crystal & case & theory & remark & inclination of the molecular tails to the surface normal [°] \\
\hline
bare Re(0001) & ordered monolayer of the phosphonic acid C8H19O3P (R-PO(OH)2 → RPO3H* + ½ H2, R = octyl), 3.81 molecules per nm², 1 per cell & rev-vdW-DF2 & this kind of calculation missed its lab check; such tilts were far too large & 50 \\